MACE-MPA-0 (machine-learned potential) predicts that Sn₂Ni₃Sb₂ in #12 (under uniaxial strain of +1.5% in the [001] direction) has a strain energy E_s of 1.060 meV atom⁻¹ and a uniaxial stress (tension positive) of 1.206 GPa.